{"formula": "(100)-oriented AcOBr surface", "sg": "P4/nmm", "case": "4.3 Å thick film", "xc": "DFT-PBEsol", "ionization energy [eV]": 6.5}
{"formula": "(001)-oriented CrFe2Pd8 surface", "sg": "C2/m", "case": "11.6 Å thick film", "xc": "DFT-r2SCAN", "remark": "not the ground state", "magnetic moment [μB per atom]": 1.1}
{"formula": "Pt5Au", "sg": "P4/mmm", "case": "Ni substituting for Pt (site 3 of 3), 20% Ni", "xc": "DFT-r2SCAN", "remark": "doubtful", "net spin moment of the cell [μB]": 2.271}
{"formula": "Hg5Zn3Te8", "sg": "P1", "xc": "optB86b-vdW", "remark": "doubtful: the k-points may have missed a band edge, or a crossing of bands", "calculated gap between filled and empty levels [eV]": 0.046}
{"formula": "(100)-oriented IrCuB surface", "sg": "Fdd2", "case": "8.6 Å thick film", "xc": "DFT-r2SCAN", "work function [eV]": 5.0}
{"formula": "(010)-oriented Fe2Pt3Al surface", "sg": "Cmmm", "case": "11.7 Å thick film", "xc": "DFT-HSE06", "work function [eV]": 4.7}
{"formula": "MgTi3C", "sg": "Pm-3m", "case": "In at the Mg position, 1 of 8 replaced", "xc": "SG4", "remark": "doubtful: it includes the strain energy of another functional's geometry", "substitution energy [eV]": -1.5}
{"formula": "Ag4Al5", "sg": "C2/m", "case": "neutral Al vacancy defect (next to 6 Ag and 6 Al), Ag-rich environment, 27 atoms per supercell", "xc": "DFT-PBEsol", "formation energy [eV]": 0.5}
{"formula": "Ta3V5Mo4Os4", "sg": "P-43m", "xc": "SevenNet-l3i5 (machine-learned potential)", "shear modulus (Hill average) [GPa]": 49.10, "Young's modulus (Hill average) [GPa]": 137.3, "highest zone-centre vibration of the computed cell [cm⁻¹]": 257.1, "energy of mixing from Ta2MoOs and V2MoOs in the Fm-3m structure [meV/atom]": -20.82, "Poisson's ratio (Hill average)": 0.398, "longitudinal speed of sound in a polycrystal [km/s]": 4.643}
{"formula": "K3InP2", "sg": "C2/c", "case": "As at the P position, 1 of 8 replaced", "xc": "DFT-r2SCAN", "lattice constant a [Å]": 10.29, "lattice constant b [Å]": 14.54, "lattice constant c [Å]": 6.823, "mean distance from the doped site to its 2 nearest neighbours [Å]": 2.733, "change in volume per atom [%]": 0.904}
{"formula": "(10-10)-oriented CoPt2Ni3 surface", "sg": "P-3m1", "case": "9.1 Å thick film", "xc": "HSE12s", "work function [eV]": 4.7}
{"formula": "(100)-oriented Ir3Rh surface", "sg": "I4/mmm", "case": "7.6 Å thick film", "xc": "HISS", "calculated band gap [eV]": 0.0}
{"formula": "ScIrSn", "sg": "P4/nmm", "case": "Zr at the Sc position, 1 of 8 replaced", "xc": "OFR2", "remark": "doubtful: the average over energy may be far from the value at the Fermi level itself, and can even change the other way", "density of states within about 0.4 eV of the Fermi level [states/eV per atom]": 0.455}
{"formula": "Hf2V3Rh", "sg": "R-3m", "case": "neutral antisite Rh on the Hf sublattice, 24-atom supercell", "xc": "HSE03", "density of states within about 0.4 eV of the Fermi level [states/eV per atom]": 0.769}
{"formula": "IrSn", "sg": "P-3m1", "case": "Ta substituting for Sn, 1 in 18", "xc": "r2SCAN+SOC", "substitution energy [eV]": -0.2}
{"formula": "(100)-oriented Cs2CuAuCl2Br4 surface", "sg": "I4/mmm", "case": "7.5 Å thick film", "xc": "HSEsol", "ionization energy [eV]": 6.7}
{"formula": "Ga2Ti2O7", "sg": "P21/c", "case": "Zn at the Ga position, 1 of 8 replaced", "xc": "DFT-PBEsol", "remark": "doubtful", "substitution energy [eV]": 2.9}
{"formula": "YPt2Ge", "sg": "P63/mmc", "case": "(11-20) surface, 10.8 Å film", "xc": "DFT-r2SCAN", "density of states within about 0.2 eV of the Fermi level [states/eV per atom]": 0.460}
{"formula": "Sc8Sn2Se3S3", "sg": "C2/m", "xc": "DFT-r2SCAN", "density of states within about 0.4 eV of the Fermi level [states/eV per atom]": 0.445, "energy of mixing from Sc4SnSe3 and Sc4SnS3 in the Cmmm structure [meV/atom]": 13.29}
{"formula": "ScAlO3 perovskite", "case": "Hf at the Al position, 1 of 8 replaced", "xc": "HISS", "remark": "doubtful: differences from other cells or methods may come from unequal k-meshes, smearings or other settings", "largest spin moment on one atom [μB]": 0.200}
{"formula": "Ti2Ru3Al", "sg": "P4/mmm", "case": "(110) surface, 8.6 Å film", "xc": "DFT-PBEsol", "work function [eV]": 4.6}
{"formula": "Ru4FeGa5", "sg": "P4/mmm", "xc": "N12", "magnetic moment [μB per atom]": 0.1}
{"formula": "Mg3Sc4Ru", "sg": "P4/mmm", "xc": "DFT-PBEsol", "density of states within about 0.2 eV of the Fermi level [states/eV per atom]": 0.801, "shear modulus (Hill average) [GPa]": 34.42, "Young's modulus (Hill average) [GPa]": 86.95, "elastic constant C11 [GPa]": 135.0, "elastic constant C12 [GPa]": 24.93, "elastic constant C13 [GPa]": 47.84}
{"formula": "Li2SrAg2P2", "sg": "R-3m", "case": "S at the P position, 1 of 8 replaced", "xc": "DFT-PBEsol", "substitution energy [eV]": -0.5}